Calculations on MnCoAl2 (P4/mmm) with DFT-r2SCAN yield a DOS(EF) of 0.34 per eV per atom.